{"compound": "tetragonal Ta2AuAl", "space_group": "P4/mmm, #123", "method": "DFT (PBEsol)", "remark": "without LO-TO splitting", "top zone-centre optical mode [cm^-1]": 353}